{"compound": "monoclinic zirconium dioxide", "space_group": "#14", "system": "Cl_O-Hᵢ pair, charge +1, spin 1/2, on the O site with 3 Zr at a mean 2.09 Å, about C1 symmetry, nucleus: O with 4 Zr at 2.11 to 2.30 Å, 2.11 Å from the atom with the most spin", "method": "r2SCAN on HSE06 geometries", "remark": "this charge is never the stable one", "quadrupole coupling eQVzz/h of ¹⁷O [MHz]": -0.47, "net spin on the atom (in its Voronoi cell) [electrons]": 0.071}
{"compound": "B1 magnesia", "system": "Re_Mg defect, charge +1, spin 1, about D4h symmetry, nucleus: O with 6 Mg at 2.07 to 2.12 Å, 4.69 Å from the atom with the most spin, mean of 16 alike", "method": "r2SCAN on HSE06 geometries", "quadrupole coupling eQVzz/h of ¹⁷O [MHz]": -0.09, "net spin on the atom (in its Voronoi cell) [electrons]": 0.001}
{"compound": "hexagonal germania", "system": "Y_Ge-Hᵢ pair, charge +1, spin 1/2, about C1 symmetry, nucleus: O with 1 Ge at 1.79 Å and 1 Y at 3.03 Å, with the most spin", "method": "r2SCAN on HSE06 geometries", "remark": "a lower, rearranged state exists", "quadrupole coupling eQVzz/h of ¹⁷O [MHz]": -13.9, "net spin on the atom (in its Voronoi cell) [electrons]": 0.921}
{"compound": "rutile titania", "system": "Al_Ti-Hᵢ pair, charge -1, spin 1/2, about C1 symmetry, nucleus: O with 3 Ti at 1.87 to 2.03 Å, 2.03 Å from the atom with the most spin, the lower in isotropic coupling's size of 2 such", "method": "PBEsol on HSE06 geometries", "remark": "the sign means little, as η is near 1", "quadrupole coupling eQVzz/h of ¹⁷O [MHz]": 1.01}
{"compound": "HfZrO₄ (HZO)", "space_group": "#7", "system": "Mn_Hf defect, polar orthorhombic phase, Hf and Zr in alternate (001) planes, charge 0, spin 3/2, about C1 symmetry, nucleus: O with 1 Mn at 2.00 Å, 1 Hf at 2.13 Å and 2 Zr at 2.13 to 2.31 Å, 2.0 Å from the atom with the most spin", "method": "r2SCAN on HSE06 geometries", "quadrupole coupling eQVzz/h of ¹⁷O [MHz]": -2.74, "net spin on the atom (in its Voronoi cell) [electrons]": -0.021}
{"compound": "beta-Ga2O3", "space_group": "C2/m", "system": "Cl on O's site next to Li on Ga's site, charge 0, spin 1/2, on the Ga site with 4 O at a mean 1.84 Å and the O site with 3 Ga at a mean 1.91 Å, about C1 symmetry, nucleus: O with 1 Li at 1.88 Å and 2 Ga at 1.89 to 2.00 Å, with the most spin", "method": "r2SCAN on HSE06 geometries", "quadrupole coupling eQVzz/h of ¹⁷O [MHz]": -10.3, "net spin on the atom (in its Voronoi cell) [electrons]": 0.721}
{"compound": "alpha-quartz silicon dioxide", "system": "P_Si-Zr_Si pair, charge 0, spin 1/2, about C1 symmetry, nucleus: O with 1 P at 1.58 Å and 1 Zr at 1.99 Å, 1.58 Å from the atom with the most spin", "method": "r2SCAN on HSE06 geometries", "remark": "this charge is never the stable one", "quadrupole coupling eQVzz/h of ¹⁷O [MHz]": -5.18, "net spin on the atom (in its Voronoi cell) [electrons]": 0.017}
{"compound": "baddeleyite-type hafnia", "system": "S_O-Ti_Hf pair, charge -2, spin 1, on the O site with 3 Hf at a mean 2.08 Å, about C1 symmetry, nucleus: O with 3 Hf at 2.10 to 2.19 Å and 1 Ti at 2.28 Å, 2.28 Å from the atom with the most spin", "method": "hybrid DFT (HSE06)", "remark": "the sign means little, as η is near 1", "quadrupole coupling eQVzz/h of ¹⁷O [MHz]": -0.57, "field-gradient asymmetry η": 0.95}
{"compound": "sapphire (aluminum oxide)", "system": "La_Al-Oᵢ pair, charge +2, spin 1, about C1 symmetry, nucleus: O with 3 Al at 1.88 to 2.01 Å and 1 O at 2.10 Å, with the most spin", "method": "r2SCAN on HSE06 geometries", "quadrupole coupling eQVzz/h of ¹⁷O [MHz]": -7.97, "net spin on the atom (in its Voronoi cell) [electrons]": 0.502}
{"compound": "hafnon (hafnium orthosilicate)", "system": "Fe_Hf defect, charge 0, spin 3, about C1 symmetry, nucleus: O with 1 Si at 1.63 Å, 1 Fe at 1.99 Å and 1 Hf at 2.23 Å, 1.99 Å from the atom with the most spin, mean of 2 alike", "method": "r2SCAN on HSE06 geometries", "remark": "the ground state is unsure; the sign means little, as η is near 1", "quadrupole coupling eQVzz/h of ¹⁷O [MHz]": 3.01}
{"compound": "4H-silicon carbide", "space_group": "#186", "system": "Be_Si-Oᵢ pair, 4H polytype, charge -1, spin 1/2, on the quasi-cubic site of Si, about Cs symmetry, nucleus: O with 1 C at 1.36 Å, 1 Si at 1.67 Å and 1 Be at 1.78 Å, part of the defect, 1.36 Å from the atom with the most spin", "method": "r2SCAN on HSE06 geometries", "quadrupole coupling eQVzz/h of ¹⁷O [MHz]": 8.21, "net spin on the atom (in its Voronoi cell) [electrons]": 0.084}
{"compound": "cubic Y2O3", "space_group": "Ia-3", "system": "N on O's site next to N on O's site, charge +1, spin 1/2, about C2 symmetry, nucleus: O with 4 Y at 2.25 to 2.32 Å, 3.56 Å from the atom with the most spin, mean of 2 alike", "method": "r2SCAN on HSE06 geometries", "quadrupole coupling eQVzz/h of ¹⁷O [MHz]": -0.65, "net spin on the atom (in its Voronoi cell) [electrons]": 0.002}